BiSb3Se2Te4 [Cm, No. 8], As_Te (site 1 of 4), 1/12 substitution by PET-OMAD-S (machine-learned potential) (remark: doubtful: it includes the strain energy of another functional's geometry) -> substitution energy 0.58 eV
TaNbCo6 [P4/mmm], Zr substituting for Ta, 1 in 4 by MACE-MPA-0 (machine-learned potential) -> substitution energy 0.41 eV